Computed values

## Ti2Ni9Zn (space group #123), point defect V_Zn (q = 0), 48-atom supercell, elemental reference states
r2SCAN results
energy of formation: 2.46 eV

## Tl4ZrTe4 (space group #12), point defect V_Tl (q = 0) (5-fold site), 27-atom supercell, elemental reference states
r2SCAN results
energy of formation: 1.16 eV

## InGa4N5 (space group #44), point defect V_N (q = 0) (next to 2 Ga and 2 In), 30-atom supercell, elemental reference states
PBEsol results
energy of formation: 2.27 eV

## MgY3Zn4 (space group #166), point defect Y_Zn (q = 0) (14-fold site), 32-atom supercell, elemental reference states
PBEsol results
energy of formation: 1.80 eV

## Ca3AsP2 (space group #189), point defect V_P (q = 0), 36-atom supercell, elemental reference states
LDA results
remark: doubtful: it includes the strain energy of another functional's geometry
energy of formation: 2.08 eV

## YCo3Cu2 (space group #191), point defect B_i (q = 0), 36-atom supercell, elemental reference states
PBEsol results
energy of formation: 0.53 eV

## BaCrNiAs2 (space group #119), point defect Cr_Ni (q = 0), 25-atom supercell, elemental reference states
PET-OMat-S (machine-learned potential) results
energy of formation: 0.79 eV

## LaCu2GeSi (space group #107), point defect Cu_La (q = 0), 25-atom supercell, elemental reference states
r2SCAN results
energy of formation: 5.03 eV

## ZrRh6Ge4 (space group P-6m2), neutral Zr-on-Ge antisite (9-fold site), 33-atom cell, from the pure elements
PET-OMat-S (machine-learned potential) results
energy of formation: 0.74 eV

## Cd4Sn5GeO16 (space group #2), point defect V_O (q = 0) (site 2 of 8), 52-atom supercell, elemental reference states
LDA results
remark: doubtful: it includes the strain energy of another functional's geometry
energy of formation: 3.83 eV

## LaAlGeO5 (space group C2/c), neutral Ge vacancy, 48-atom cell, from the pure elements
MACE-MPA-0+D3(BJ) (machine-learned potential) results
energy of formation: 7.53 eV

## Y6PSe3S2 (space group #12), point defect Se_S (q = 0), 36-atom supercell, elemental reference states
rev-vdW-DF2 results
remark: doubtful: it includes the strain energy of another functional's geometry
energy of formation: 0.83 eV

## ScVPd14 (space group #123), point defect v_Pd (q = 0) (site 1 of 5), 32-atom supercell, elemental reference states
r2SCAN results
energy of formation: 1.46 eV

## Ti5C3P2 (space group #166), point defect V_C (q = 0) (site 1 of 2), 40-atom supercell, elemental reference states
PBEsol results
energy of formation: 2.31 eV

## Mg2Cu3Zn (space group P63/mmc), neutral Zn-on-Cu antisite, 36-atom cell, from the pure elements
PET-MAD-S 1.6 (machine-learned potential) results
energy of formation: -0.16 eV

## VIr2Co (space group #123), point defect Ir_V (q = 0), 32-atom supercell, elemental reference states
MACE-MPA-0 (machine-learned potential) results
energy of formation: 2.15 eV

## Na2SnF6 (space group #136), point defect Na_i (q = 0), 36-atom supercell, elemental reference states
PBEsol results
energy of formation: -0.26 eV

## Ti6CSb2 (space group P-62m), neutral Sb vacancy, 27-atom cell, from the pure elements
PET-OMat-S (machine-learned potential) results
energy of formation: 3.03 eV

## Ba4SrGaAl5 (space group #187), point defect V_Al (q = 0) (3-fold site), 33-atom supercell, elemental reference states
HSE06 results
remark: doubtful: it includes the strain energy of another functional's geometry
energy of formation: 1.04 eV

## Sr5Ge2Sb (space group #69), point defect Sb_Ge (q = 0), 32-atom supercell, elemental reference states
PBEsol results
energy of formation: -0.60 eV

## K2MgC2O6 (space group #166), point defect V_C (q = 0), 44-atom supercell, elemental reference states
r2SCAN results
remark: doubtful
energy of formation: 10.40 eV

## ScZrS (space group P4/nmm), neutral Sc-on-Zr antisite, 24-atom cell, from the pure elements
r2SCAN results
energy of formation: -0.29 eV

## TaWMoP3 (space group #25), point defect W_Ta (q = 0) (site 1 of 2), 48-atom supercell, elemental reference states
PBEsol results
energy of formation: 1.10 eV

## Cs3Li2Br5 (space group #44), point defect V_Cs (q = 0) (site 2 of 2), 30-atom supercell, elemental reference states
r2SCAN+D4 results
energy of formation: 5.19 eV

## Co3NiCu4 (space group #38), point defect V_Co (q = 0) (next to 4 Co, 6 Cu and 2 Ni), 32-atom supercell, elemental reference states
PET-OMat-S (machine-learned potential) results
energy of formation: 1.21 eV

## Ga6AlBAs8 (space group Pm), neutral Al-on-Ga antisite (site 5 of 6), 64-atom cell, from the pure elements
r2SCAN results
energy of formation: -0.35 eV

## Sr2Zn6Sn3 (space group #157), point defect Sr_Sn (q = 0), 33-atom supercell, elemental reference states
optB88-vdW results
remark: doubtful: it includes the strain energy of another functional's geometry
energy of formation: 1.11 eV

## Ru4IrNiAl4 (space group #99), point defect Ni_Ir (q = 0), 40-atom supercell, elemental reference states
HSE06 results
remark: doubtful: it includes the strain energy of another functional's geometry
energy of formation: 0.53 eV

## Pd2AuZn3 (space group #123), point defect Au_Pd (q = 0), 24-atom supercell, elemental reference states
LDA results
remark: doubtful: it includes the strain energy of another functional's geometry
energy of formation: 0.56 eV

## In3Ga4AsSb6 (space group #8), point defect In_Sb (q = 0) (site 1 of 6), 42-atom supercell, elemental reference states
SCAN+rVV10 results
remark: doubtful: it includes the strain energy of another functional's geometry
energy of formation: 1.12 eV

## MgCu5 (space group #216), point defect V_Cu (q = 0) (6-fold site), 48-atom simulation cell, Cu-rich chemical potentials
r2SCAN+D4 results
energy of formation: 0.97 eV

## AgAlSiTe4 (space group #82), point defect Al_Si (q = 0), 35-atom supercell, elemental reference states
PBEsol results
energy of formation: -0.33 eV